First-principles data

Calculations on Ru₂W (P-3m1, #164) with PBE yield a lowest zone-centre optic mode frequency (negative when imaginary) of -86.58 cm^-1.